First-principles data

Formula, Space group, System, Functional, Remark, Specific surface energy [J/m2]
AuBi2Ca, No. 139, "(1 0 0) face, film thickness 9.4 Å", PET-OMAD-S (machine-learned potential), -, 0.57
W2GeSi3, Immm, "(010) surface, 7.9 Å film", r2SCAN, -, 2.23
Ni2AuSn, I4/mmm, "(101) surface, 4.4 Å film", HSE06, doubtful: it includes the strain energy of another functional's geometry, 1.11
Ni2Pt2W, No. 12, "(1 1 0) face, film thickness 9.5 Å", r²SCAN+rVV10, doubtful: it includes the strain energy of another functional's geometry, 3.12
HgZn2SSe2, Imm2, "(010) surface, 6.1 Å film", HISS, doubtful: it includes the strain energy of another functional's geometry, 0.39
CdGe2O5, No. 2, "(1 0 0) face, film thickness 9.7 Å", r2SCAN, -, 1.24
AgCuHf2, No. 99, "(1 1 0) face, film thickness 7.0 Å", GAM, doubtful: it includes the strain energy of another functional's geometry, 1.98
Au8Ir, No. 139, "(1 1 0) face, film thickness 6.1 Å", r2SCAN, -, 1.12
Cr4V3, No. 160, "(11-20) face, film thickness 4.0 Å", HISS, doubtful: it includes the strain energy of another functional's geometry, 3.45
Mn2FePtNi2, P4mm, "(110) surface, 7.7 Å film", PET-OMat-S (machine-learned potential), -, 1.92
Pd5Se4, P21/c, "(001) surface, 10.8 Å film", vdW-DF2, doubtful: it includes the strain energy of another functional's geometry, 0.35
CuNbTe2, No. 11, "(0 1 0) face, film thickness 7.5 Å", HSE06, doubtful: it includes the strain energy of another functional's geometry, 0.52
Cu4Y, No. 139, "(0 0 1) face, film thickness 8.9 Å", LDA, doubtful: it includes the strain energy of another functional's geometry, 1.40
ScAg2InO4, P-3m1, "(10-10) surface, 11.2 Å film", PBEsol, -, 0.75
Ca2CdSb2, Cmc21, "(010) surface, 8.6 Å film", LDA, doubtful: it includes the strain energy of another functional's geometry, 0.65
GaHf5, No. 65, "(0 1 0) face, film thickness 6.5 Å", PET-MAD-S 1.6 (machine-learned potential), -, 2.22